First-principles data

When Si-O• near SiO2/Si(001) (model 4) (7.4 Å into the a-SiO2 from interface 1) is calculated with HSE06 (remark: one site in one model; shallow levels aren't counted), the stable charge with the Fermi level at the VBM of Si is 0.00 e and the stable charge with the Fermi level at the CBM of Si is -1 e. We ran HSE06 on nitrogen vacancy (V_N) in the vicinity of the Si3N4/Si(001) interface (d = 2.1 Å from interface 1 into a-Si3N4, local coordination 3 × Si) (remark: one site in one model; shallow levels aren't counted) and found that its stable charge with the Fermi level at the VBM of Si is 1 e and its stable charge with the Fermi level at the CBM of Si is 0.00 e.